crystal  system  functional  remark  molecular adsorption energy (negative if bound) [eV]
bare (100) face of TiN  MoO2Cl2 adsorbed on a full inhibitor layer of 1-hexyne (bound by BuCCH → C6H9* + ½ H2; 5.6 per nm²), less one molecule per cell,, 1.78 nm² cell  r2SCAN+rVV10  not checked against measurements; it binds more strongly between the inhibitors  -0.69
a-SiO2 with a surface OH coverage of 4.1 per nm²  bis(cyclopentadienyl)dimethylhafnium adsorbed on a full inhibitor layer of acetic acid (bound by AcOH + OH* → C2H3O2* + H2O; 3.4 per nm²), 1.45 nm² cell  optB88-vdW//r2SCAN+rVV10  not checked against measurements; one patch of a glass that a learned potential made; the slab has a lower form  -1.02
clean (110) surface of molybdenum  Mo(C6H6)2 adsorbed on a full inhibitor layer of butanethiol (bound by BuSH → C4H9S* + ½ H2; 5.9 per nm²), less one molecule per cell,, 1.54 nm² cell  optB88-vdW//r2SCAN+rVV10  not checked against measurements; a structure isn't fully relaxed  -0.75
a-HfO2 with a surface OH coverage of 6.7 per nm²  butylphosphonic acid adsorbed, 1.19 nm² cell  rev-vdW-DF2//r2SCAN+rVV10  not checked against measurements; one patch of a glass that a learned potential made  -1.91
NH2/NH-terminated amorphous Si3N4 (4.3 NH2/nm², 4.3 NH/nm²)  MoO2Cl2 adsorbed on a full inhibitor layer of butylamine (bound by BuNH2 → C4H11N*; 1.7 per nm²), less one molecule per cell,, 1.16 nm² cell  optB88-vdW//r2SCAN+rVV10  not checked against measurements; one patch of a glass that a learned potential made; the slab has a lower form  -1.67
clean (0001) surface of ruthenium  tetrakis(dimethylamido)hafnium adsorbed on a full inhibitor layer of butanoic acid (bound by nPrCOOH → C4H7O2* + ½ H2; 6.3 per nm²), less one molecule per cell,, 1.57 nm² cell  rev-vdW-DF2//r2SCAN+rVV10  not checked against measurements  -0.49
clean (110) surface of tungsten  bis(cyclopentadienyl)dihydridomolybdenum adsorbed on a full inhibitor layer of bis(dimethylamino)dimethylsilane (bound by SiMe2(NMe2)2 → SiC4H12N* + C2H6N*; 1.3 per nm²), 1.48 nm² cell  rev-vdW-DF2//r2SCAN+rVV10  not checked against measurements  -0.60
amorphous Al2O3 with 7.2 OH per nm²  MoO2Cl2 adsorbed on a full inhibitor layer of hexafluoroacetylacetone (enol) (bound by Hhfac + OH* → C5HO2F6* + H2O; 2.7 per nm²), 1.11 nm² cell  ωB97M-V//r2SCAN+rVV10  not checked against measurements; one patch of a glass that a learned potential made; the slab has a lower form  -0.47